Calculated properties

According to Boltzmann equation in PET-MAD, on a structure that the potential relaxed and DFT didn't, CuLa₂O₆Pa (space group P6₃/mmc, #194) (temperature: 300) has an isotopically pure mean κL at room temperature (MLIP, BTE) of 5.82 W m⁻¹ K⁻¹, a mean relative phonon linewidth at room temperature (BTE, machine-learning potential) of 2.8 %, a fractional contribution of the wave-like channel to κph at room temperature from the BTE using a machine-learning potential (MLP) of 6 %, a relative contribution of four-phonon processes to the scattering of heat-carrying modes at room temperature, from the Boltzmann transport equation with a machine-learned potential of 7 % and a phonon mean free path at which the normalized cumulative κL reaches 0.5 (BTE with an MLFF, T = 300 K) of 32.1 nm.